DFT results

Task: estimate the rev-vdW-DF2 result for subsurface interstitial O under the Al-terminated RuAl(100) surface (1.4 O atoms/nm², most stable site up to 2.15 Å deep) (remark: this method missed its lab check on pure metals).
Answer: ΔE_abs of O vs. gas-phase H₂O − H₂ (negative = exothermic) 2.39 eV and energy difference ΔE with respect to O at the surface adsorption site 3.62 eV

Task: estimate the rev-vdW-DF2 result for hydrogen interstitial in the subsurface region of Al₃Ta(110) (Al-terminated) (H areal density 1.4 nm⁻², energetically preferred site in the top 2.15 Å of the solid) (remark: this method missed its lab check on pure metals).
Answer: E_abs(H) vs. ½ H₂(g) (exothermic if < 0) 0.46 eV and energy difference ΔE with respect to H at the surface adsorption site 0.41 eV

Task: estimate the r2SCAN+rVV10 on rescaled rev-vdW-DF2 geometries result for subsurface interstitial H under the stepped Ru(10-15) surface (1.0 H atoms/nm², most stable site 2.15 to 4.3 Å deep) (remark: the same calculation in rev-vdW-DF2 missed its lab check on pure metals).
Answer: E_abs(H) vs. ½ H₂(g) (exothermic if < 0) 0.30 eV and energy difference ΔE with respect to H at the surface adsorption site 1.05 eV

Q: What does r2SCAN+rVV10 on rescaled rev-vdW-DF2 geometries give for subsurface interstitial H under the W(110) surface (1.8 H atoms/nm², most stable site 2.15 to 4.3 Å deep) (remark: the same calculation in rev-vdW-DF2 missed its lab check on pure metals)?
A: The E_abs(H) vs. ½ H₂(g) (exothermic if < 0) is 0.92 eV and the energy difference ΔE with respect to H at the surface adsorption site is 1.76 eV.

Task: estimate the r2SCAN+rVV10 on rescaled rev-vdW-DF2 geometries result for subsurface O_i in CuAl₂(001) (θ phase, Al termination) (O areal density 1.4 nm⁻², energetically preferred site in the top 2.15 Å of the solid) (remark: the same calculation in rev-vdW-DF2 missed its lab check on pure metals).
Answer: ΔE_abs of O vs. gas-phase H₂O − H₂ (negative = exothermic) -1.35 eV and energy difference ΔE with respect to O at the surface adsorption site 0.91 eV

Task: estimate the BEEF-vdW on rescaled rev-vdW-DF2 geometries result for subsurface interstitial S under the Al/Sc-terminated Al3Sc(111) surface (1.1 S atoms/nm², most stable site up to 2.15 Å deep) (remark: the same calculation in rev-vdW-DF2 missed its lab check on pure metals; metastable, as a structure with a displaced host atom lies over 1 eV lower).
Answer: ΔE_abs of S vs. gas-phase H₂S − H₂ (negative = exothermic) 0.63 eV and energy difference ΔE with respect to S at the surface adsorption site 2.76 eV

Q: What does RPBE on rescaled rev-vdW-DF2 geometries give for interstitial F in the subsurface of Si-terminated tetragonal MoSi₂(112) (F areal density 1.2 nm⁻², energetically preferred site in the top 2.15 Å of the solid) (remark: the same calculation in rev-vdW-DF2 missed its lab check on pure metals; a host atom moved far off its site)?
A: The absorption energy of fluorine with respect to gaseous HF minus half a molecule of H₂ (negative values are exothermic) is 2.68 eV and the energy difference ΔE with respect to F at the surface adsorption site is 4.26 eV.

Task: estimate the RPBE on rescaled rev-vdW-DF2 geometries result for an interstitial H atom beneath the Pd(100) surface (most stable subsurface site at depths of 2.15 to 4.3 Å, 1.6 H per nm²) (remark: the same calculation in rev-vdW-DF2 missed its lab check on pure metals).
Answer: E_abs(H) vs. ½ H₂(g) (exothermic if < 0) 0.06 eV and energy difference ΔE with respect to H at the surface adsorption site 0.37 eV

Q: What does BEEF-vdW on rescaled rev-vdW-DF2 geometries give for an interstitial N atom beneath the Rh(100) surface (N areal density 1.7 nm⁻², energetically preferred site in the top 2.15 Å of the solid) (remark: the same calculation in rev-vdW-DF2 missed its lab check on pure metals)?
A: The reaction energy ΔE for NH₃(g) → absorbed N + 3/2 H₂(g) (ΔE < 0 exothermic) is 1.95 eV and the energy difference ΔE with respect to N at the surface adsorption site is 1.37 eV.

Q: What does BEEF-vdW on rescaled rev-vdW-DF2 geometries give for an interstitial H atom just below the stepped (211) surface of iridium (H areal density 1.4 nm⁻², energetically preferred site in the top 2.15 Å of the solid) (remark: the same calculation in rev-vdW-DF2 missed its lab check on pure metals)?
A: The E_abs(H) vs. ½ H₂(g) (exothermic if < 0) is 0.93 eV and the energy difference ΔE with respect to H at the surface adsorption site is 1.50 eV.

Task: estimate the rev-vdW-DF2 result for B at a subsurface interstitial site of the Ni/Si-terminated NiSi(111) surface (axes b < a < c, 1.3 B atoms/nm², most stable site 2.15 to 4.3 Å deep) (remark: this method missed its lab check on pure metals).
Answer: reaction energy ΔE for BH₃(g) → absorbed B + 3/2 H₂(g) (ΔE < 0 exothermic) 0.64 eV and energy difference ΔE with respect to B at the surface adsorption site 1.66 eV

Q: What does rev-vdW-DF2 give for an interstitial F atom beneath the Mo(110) surface (most stable subsurface site at depths of 2.15 to 4.3 Å, 1.8 F per nm²) (remark: this method missed its lab check on pure metals)?
A: The absorption energy of fluorine with respect to gaseous HF minus half a molecule of H₂ (negative values are exothermic) is 3.92 eV and the energy difference ΔE with respect to F at the surface adsorption site is 5.27 eV.

Q: What does BEEF-vdW on rescaled rev-vdW-DF2 geometries give for H at a subsurface interstitial site of the Co/Si-terminated CoSi(100) surface (most stable subsurface site at depths of 2.15 to 4.3 Å, 1.3 H per nm²) (remark: the same calculation in rev-vdW-DF2 missed its lab check on pure metals; the clean slab may be magnetic)?
A: The E_abs(H) vs. ½ H₂(g) (exothermic if < 0) is 0.97 eV.

Task: estimate the RPBE on rescaled rev-vdW-DF2 geometries result for carbon interstitial in the subsurface region of Mo₃Si(110) (Si-terminated) (C areal density 1.5 nm⁻², energetically preferred site in the top 2.15 Å of the solid) (remark: the same calculation in rev-vdW-DF2 missed its lab check on pure metals).
Answer: absorption energy E_abs (C from gaseous CH₄ minus 2 H₂, negative values exothermic) 2.85 eV and energy difference ΔE with respect to C at the surface adsorption site 0.15 eV

Q: What does RPBE on rescaled rev-vdW-DF2 geometries give for subsurface interstitial O under the Al/Ir-terminated IrAl(110) surface (2.0 O atoms/nm², most stable site up to 2.15 Å deep) (remark: the same calculation in rev-vdW-DF2 missed its lab check on pure metals)?
A: The ΔE_abs of O vs. gas-phase H₂O − H₂ (negative = exothermic) is 3.55 eV and the energy difference ΔE with respect to O at the surface adsorption site is 3.56 eV.

Q: What does r2SCAN+rVV10 on rescaled rev-vdW-DF2 geometries give for oxygen interstitial in the subsurface region of CoSi₂(111) (Si-terminated) (O areal density 2.0 nm⁻², energetically preferred site in the top 2.58 Å of the solid) (remark: the same calculation in rev-vdW-DF2 missed its lab check on pure metals; the thin clean slab is slightly more stable with its upper planes slid)?
A: The ΔE_abs of O vs. gas-phase H₂O − H₂ (negative = exothermic) is 1.40 eV and the energy difference ΔE with respect to O at the surface adsorption site is 1.54 eV.